Formula, Space group, System, Theory, Remark, Result
CoCp(CO)2 adsorbed on Si-terminated CoSi2(111) precovered with 3.4 (Cp) per nm², -, 1.49 nm² cell, rev-vdW-DF2, the search may have missed a lower arrangement of the layer, sum of net atomic Bader charges over the adsorbate -0.03 e; ΔWF on adsorption -0.01 eV; upper end of the adsorbate's harmonic vibrational spectrum 3161 1/cm
tantalum mononitride (TaN), P-6m2, "gold diffusing by the vacancy mechanism, on N's site, paired with a vacancy of N", r²SCAN, -, Bader charge on Au in the most stable configuration -1.10 e; μ(Au) in the lowest-energy state 0 μ_B; ΔV_rel (ground state) 17.8 Å^3; shortest Au-Ta distance in the lowest-energy state 2.40 Å; shortest Au-N distance in the lowest-energy state 2.75 Å
amorphous In-Ga-Zn-O (In:Ga:Zn = 5:1:3), -, "O atom (neighbours Ga at 1.79 Å (which has 3 O), In at 2.04 Å (4 O), Zn at 2.09 Å (3 O); 1.66 Å from the defect) at an O vacancy holding one H (charge 0; as H on metal; the missing O was bonded to 1 Ga and 2 Zn; nearest metals Zn at 1.6 Å, Zn at 2.0 Å, Ga at 2.3 Å, In at 3.1 Å and Ga at 3.4 Å)", HSE06 on r2SCAN geometries, not checked against measurements; a learned potential made the glass; it may ionize in a larger cell; this form is never the stable one in HSE06, one-third of the trace of the ¹⁷O hyperfine tensor -64.2 MHz; principal ¹⁷O hyperfine coupling constant of smallest magnitude -50.8 MHz; ¹⁷O hyperfine coupling Ayy (intermediate-magnitude principal value) -52.2 MHz; principal ¹⁷O HFCC (largest in magnitude) -89.7 MHz
Au replacing one Si atom near the interface of the Si4O5N2/Si(001) stack after H addition, -, 3.4 Å into the Si from interface 1, r²SCAN, one site in one model; not checked against measurements, "dissociation energy for release of a free H atom, defect charge q = +1 in both initial and final states 2.36 eV; dissociation energy for release of a free H atom, defect charge q = 0 in both initial and final states 2.44 eV; dissociation energy for release of a free H atom, defect charge q = -1 in both initial and final states 2.25 eV; dissociation energy for release of a free H atom, defect charge q = -2 in both initial and final states 2.28 eV; E_bind (isolated H atom reference, EF = E_VBM(Si), > 0 if bound) 2.44 eV; E_bind (isolated H atom reference, EF = EV + Eg/2 of Si, > 0 if bound) 2.40 eV"